Simulation summary

1. strontium disilicide (P4₁32, no. 213), neutral missing silicon atom, 24-atom cell, Sr-rich: DFT-LDA (remark: doubtful: it includes the strain energy of another functional's geometry) formation energy 0.7 eV